Simulation summary

According to r²SCAN, anti-NiAs-type RhB has a spin polarization of the current (negative for minority spin) of 0.00 %, a minimum plasma frequency over all directions of 4.62 eV, a highest Drude plasma frequency along any direction of 5.26 eV, a ρλ of 18.3 10⁻¹⁶ Ω m², a ρλ along the best axis of 13.1 10⁻¹⁶ Ω m² and a resistivity × electron MFP, worst axis of 22.7 10⁻¹⁶ Ω m².
At the r²SCAN+rVV10 level, FeB-type YCu (Pnma) shows a spin polarization of the current (negative for minority spin) of 0.00 %, a v$_F$ (rms) of 3.53 10⁵ m/s, a minimum plasma frequency over all directions of 2.93 eV, a ρλ of 20.1 10⁻¹⁶ Ω m², a ρλ along the best axis of 17.3 10⁻¹⁶ Ω m² and a resistivity × electron MFP, worst axis of 22.1 10⁻¹⁶ Ω m².
According to r²SCAN, orthorhombic Na$_3$Ag (Pmmn) has a spin polarization of the current (negative for minority spin) of 0.00 %, a minimum plasma frequency over all directions of 4.84 eV, a highest Drude plasma frequency along any direction of 4.91 eV, a ρλ of 17.9 10⁻¹⁶ Ω m², a ρλ along the best axis of 17.7 10⁻¹⁶ Ω m² and a resistivity × electron MFP, worst axis of 18.3 10⁻¹⁶ Ω m².
According to r²SCAN, C49 TiSi$_2$ (Cmcm) has a spin polarization of the current (negative for minority spin) of 0.00 %, a minimum plasma frequency over all directions of 2.30 eV, a highest Drude plasma frequency along any direction of 3.77 eV, a ρλ of 23.0 10⁻¹⁶ Ω m², a ρλ along the best axis of 18.2 10⁻¹⁶ Ω m² and a resistivity × electron MFP, worst axis of 41.5 10⁻¹⁶ Ω m².
At the r²SCAN level, tetragonal K$_3$Ta$_2$O$_7$ (I4/mmm) shows a spin polarization of the current (negative for minority spin) of -100 %, a minimum plasma frequency over all directions of 0.07 eV, a highest Drude plasma frequency along any direction of 1.70 eV, a ρλ of 68.1 10⁻¹⁶ Ω m², a ρλ along the best axis of 45.4 10⁻¹⁶ Ω m² and a v$_F$ (rms) of 2.55 10⁵ m/s.
At the r²SCAN level, orthorhombic TiTa$_2$Mo (Immm) shows a spin polarization of the current (negative for minority spin) of 0.00 %, a minimum plasma frequency over all directions of 4.51 eV, a highest Drude plasma frequency along any direction of 6.88 eV, a ρλ of 7.3 10⁻¹⁶ Ω m², a ρλ along the best axis of 4.9 10⁻¹⁶ Ω m² and a resistivity × electron MFP, worst axis of 11.3 10⁻¹⁶ Ω m².
According to r²SCAN, Li6Hg3In (P21/m) has a spin polarization of the current (negative for minority spin) of 0.00 %, a minimum plasma frequency over all directions of 4.14 eV, a highest Drude plasma frequency along any direction of 5.38 eV, a ρλ of 16.9 10⁻¹⁶ Ω m², a ρλ along the best axis of 13.9 10⁻¹⁶ Ω m² and a resistivity × electron MFP, worst axis of 21.8 10⁻¹⁶ Ω m².
At the r²SCAN level, Heusler ScAg$_2$In shows a spin polarization of the current (negative for minority spin) of 0.00 %, a minimum plasma frequency over all directions of 4.74 eV, a highest Drude plasma frequency along any direction of 4.74 eV, a ρλ of 15.2 10⁻¹⁶ Ω m², a ρλ along the best axis of 15.2 10⁻¹⁶ Ω m² and a resistivity × electron MFP, worst axis of 15.2 10⁻¹⁶ Ω m².
According to r²SCAN, rock-salt TiN (Fm-3m) has a spin polarization of the current (negative for minority spin) of 0.00 %, a minimum plasma frequency over all directions of 7.86 eV, a highest Drude plasma frequency along any direction of 7.86 eV, a ρλ of 6.0 10⁻¹⁶ Ω m², a ρλ along the best axis of 6.0 10⁻¹⁶ Ω m² and a resistivity × electron MFP, worst axis of 6.0 10⁻¹⁶ Ω m².
At the r²SCAN+rVV10 level, BaTi4Se8 (R-3m) shows a spin polarization of the current (negative for minority spin) of 89 %, a v$_F$ (rms) of 2.28 10⁵ m/s, a minimum plasma frequency over all directions of 0.36 eV, a ρλ of 41.3 10⁻¹⁶ Ω m², a ρλ along the best axis of 28.1 10⁻¹⁶ Ω m² and a resistivity × electron MFP, worst axis of 711.8 10⁻¹⁶ Ω m².
According to r²SCAN+rVV10, rhombohedral CaSn$_2$As$_2$ (R-3m) has a spin polarization of the current (negative for minority spin) of 0.00 %, a v$_F$ (rms) of 3.78 10⁵ m/s, a minimum plasma frequency over all directions of 0.80 eV, a ρλ of 214.8 10⁻¹⁶ Ω m², a ρλ along the best axis of 193.8 10⁻¹⁶ Ω m² and a resistivity × electron MFP, worst axis of 274.3 10⁻¹⁶ Ω m².
According to r²SCAN, rhombohedral Zr$_2$PS (R3m) has a spin polarization of the current (negative for minority spin) of 0.00 %, a minimum plasma frequency over all directions of 4.02 eV, a highest Drude plasma frequency along any direction of 4.63 eV, a ρλ of 12.4 10⁻¹⁶ Ω m², a ρλ along the best axis of 9.9 10⁻¹⁶ Ω m² and a resistivity × electron MFP, worst axis of 14.2 10⁻¹⁶ Ω m².
According to r²SCAN, tetragonal ZrTa$_2$N (I4/mmm) has a spin polarization of the current (negative for minority spin) of 0.00 %, a minimum plasma frequency over all directions of 3.73 eV, a highest Drude plasma frequency along any direction of 4.62 eV, a ρλ of 14.5 10⁻¹⁶ Ω m², a ρλ along the best axis of 13.2 10⁻¹⁶ Ω m² and a resistivity × electron MFP, worst axis of 18.1 10⁻¹⁶ Ω m².
According to r²SCAN+rVV10, tetragonal NaSn$_3$Se$_4$ (I4/mmm) has a spin polarization of the current (negative for minority spin) of 0.00 %, a v$_F$ (rms) of 5.25 10⁵ m/s, a minimum plasma frequency over all directions of 2.18 eV, a ρλ of 28.3 10⁻¹⁶ Ω m², a ρλ along the best axis of 22.5 10⁻¹⁶ Ω m² and a resistivity × electron MFP, worst axis of 59.4 10⁻¹⁶ Ω m².
According to r²SCAN, tetragonal Fe$_5$AlSi$_4$ (P4/mmm) has a spin polarization of the current (negative for minority spin) of 0.00 %, a minimum plasma frequency over all directions of 3.20 eV, a highest Drude plasma frequency along any direction of 4.38 eV, a ρλ of 19.1 10⁻¹⁶ Ω m², a ρλ along the best axis of 16.3 10⁻¹⁶ Ω m² and a resistivity × electron MFP, worst axis of 29.7 10⁻¹⁶ Ω m².
According to r²SCAN+rVV10, tetragonal Zr$_3$Te$_2$ (I4/mmm) has a spin polarization of the current (negative for minority spin) of 0.00 %, a v$_F$ (rms) of 4.81 10⁵ m/s, a minimum plasma frequency over all directions of 1.17 eV, a ρλ of 27.5 10⁻¹⁶ Ω m², a ρλ along the best axis of 19.4 10⁻¹⁶ Ω m² and a resistivity × electron MFP, worst axis of 171.6 10⁻¹⁶ Ω m².